- C₉H₁₀AsNO₄ (P1̄): r²SCAN+rVV10 bulk over shear modulus 2.38, longitudinal sound speed 3.57 km/s, transverse sound speed 1.85 km/s, mean sound speed 2.08 km/s, Debye temperature 290 K, minimum lattice thermal conductivity 0.89 W/(m K)
- Ba4BiAsI2 (P2/m): r²SCAN+rVV10 mean Bader basin volume (Ba) 31.3 Å³, mean Bader basin volume (Bi) 60.0 Å³, mean Bader basin volume (As) 50.3 Å³, mean Bader basin volume (I) 57.3 Å³